MgZr5Sb3 [P63/mcm, No. 193] by r2SCAN => electrons outside the atoms per formula unit 0.39
Sc12NbC7 [R-3, No. 148] by r2SCAN => volume 17 Å³/atom